formula & method & triplet energy relative to the ground state [eV] \\
\hline
hBN with C on B(0,0) B(1,0) B(1,1) N(0,-1) N(0,0) N(1,1) and O on N(2,1) and Be on B(1,-1) at (+1, 0)% strain & ΔSCF with r²SCAN & 2.20 \\